Calculated properties

[DFT-HSE06] zinc-blende AlAs (F-43m), Be on Al's site next to a vacancy of As (remark: the host may rearrange around Be_Al–v_As(-2)): M_tot (q = -2) = 0 μB
[r2SCAN+rVV10 with HSE06 band edges] HfMo2O8 (P-31c), O vacancy, site 12i at 0.16 0.5 0.13, in the growth that favours it most (remark: further charges may be stable): formation energy in the +2 charge state with the Fermi level at the valence band maximum = -4.12 eV, formation energy in the +1 charge state with the Fermi level at the valence band maximum = -0.96 eV
[r2SCAN with HSE06 band edges] Cu3In2GaSe6 (C2), In monovacancy, Wyckoff 2a (0, 0.5, 0), at the chemical potential limit that most favors the defect (remark: further charges may be stable): formation energy for EF in the middle of the band gap = 1.94 eV
[DFT-r2SCAN] YAM (Y4Al2O9), aluminum–yttrium anti-site defect pair, charge: 0: formation energy of a pair of neighbouring anti-site defects = 2.70 eV